First-principles data

Within GGA-PBE, ordered Cd0.5Hg0.5S0.5Te0.25Se0.25 in Pm (+0.8% axial strain in the [001] direction) is found to have a longest Se bond length in the first coordination shell of 2.737 Å and an average Poisson strain of -0.278 %. ordered Cd0.5Zn0.5Se0.5Te0.5 in Pmm2 ((001)-plane biaxial strain: -1%) was studied in DFT-LDA, where its longest Se bond length in the first coordination shell equals 2.600 Å and its out-of-plane strain ε⊥ for the (001) orientation equals 1.280 %.